Simulation summary

| Compound | Symmetry | Case | Theory | Volume [Å^3/atom] |
|---|---|---|---|---|
| Rh2As | Fm-3m | - | MACE-MPA-0 (machine-learned potential) | 16 |
| orthorhombic MgTiPd2 | Immm | - | DFT (r2SCAN) | 16 |
| monoclinic AgAuS | P21/m | - | hybrid DFT (HSE06) | 25 |
| tetragonal HfZr3Zn2 | P4mm | - | r²SCAN+rVV10 | 20 |
| ZnIn4N4S | R3m | +1% biaxial strain in the (0001) plane | DFT (PBEsol) | 16 |
| orthorhombic Pt2PdSi | Fmmm | - | DFT (r2SCAN) | 15 |
| Li2BiSbSe4 | P2/m | - | DFT (PBEsol) | 23 |
| TaW3Ni2 | Fmm2 | - | DFT (r2SCAN) | 14 |